| formula | space group | system | theory | result |
|---|---|---|---|---|
| black orthorhombic PbCsI3 | - | (010) facet, 9.8 Å thin film | DFT (PBE) | electron affinity 2.98 eV |
| Co2ThAs2 | P4/nmm | (100) facet, 6.2 Å thin film | DFT (r2SCAN) | N(E) within ~0.2 eV of EF 0.503 states/eV per atom; spin polarisation near the Fermi level 16.70 %; maximum atom-resolved spin moment 1.313 μB |